Calculated properties

Formula	Space group	Case	Method	Work function φ [eV]
CNb$_{2}$P	P6$_{3}$/mmc	(11-20) surface, 8.2 Å thin film	PBEsol	4.11